Computed values

Crystal; Space group; Case; Functional; Lowest zone-center optical phonon frequency (negative if imaginary) [cm⁻¹]
rhombohedral As2 Sn2 Sr1; R-3m, rhombohedral; +1.6% biaxial strain parallel to (0001); revPBE+D3(BJ); 69.42
orthorhombic Mo1 Ni2 Si2 Ti1; Pmc2_1, orthorhombic; -; SevenNet-0 (machine-learned potential); 96.47
W3Mo5N8; Cm; -; PET-OMat-S (machine-learned potential); -58.92
WO3; Pm-3m; -; PET-OMAD-S (machine-learned potential); -190.8
V2ZrTiN4; Pmm2; -; PET-OMat-S (machine-learned potential); -173.7
Al4As3Sb; Amm2; -; PBEsol; 51.84
monoclinic Mg5 S4 Se1; Cm, monoclinic; -; MACE-MPA-0 (machine-learned potential); 70.56
tetragonal As1 In2 P1; P-4m2, tetragonal; -; GFN1-xTB (tight binding); 33.28
hexagonal Ga2 La1; P6/mmm, hexagonal; +1.5% biaxial strain parallel to (0001); PET-OMat-S (machine-learned potential); 41.18
trigonal As2 Ga1 In1; P3m1, trigonal; -; PET-OMat-S (machine-learned potential); 42.78
tetragonal K2 Nb1 O6 Ta1; P4/mmm, tetragonal; -; PBE; -213.6
L12 ScIn3; -; -3.6% [111] uniaxial strain; PET-OMat-S (machine-learned potential); 83.71
zinc-blende ZnSe; -; -3% biaxial strain parallel to (001); Stillinger-Weber (force field); 339.3
RbBiZr2O6; P4/mmm; -; MACE-MPA-0+D3(BJ) (machine-learned potential); -170.2
rhombohedral Na2 Nb1 O6 Ta1; R3, rhombohedral; -; PBE; 76.85
rock-salt YSe; Fm-3m; +2.4% biaxial strain in the (001) plane, other dimensions held; LDA; 191.3
trigonal Al1 C1 Ga1 O1; P3m1, trigonal; ε = +3.6% along [0001], all other strain components zero; PBEsol; 149.8
AuZnGa; F-43m; -; LDA; 151.0
molybdenum(IV) selenide (MoSe2); -; ultrathin sheet, under an in-plane biaxial strain of +1.5%; PBEsol; 166.0
tetragonal niobium monophosphide (NbP); I4_1md, tetragonal; -; optB86b-vdW; 179.6
tetragonal Ba1 O1 Sr1 Te1; P4/mmm, tetragonal; -; MACE-MPA-0+D3(BJ) (machine-learned potential); -146.3
δ′-LiAl3; -; -0.75% [111] uniaxial strain; CHGNet 0.3.0 (machine-learned potential); 149.8
hexagonal In2 S1 Se1; P-6m2, hexagonal; -; PBE+D4; 20.36
tetragonal O6 Pb1 Sn1 Sr1 Zr1; I-4, tetragonal; -; MACE-MPA-0 (machine-learned potential); -85.15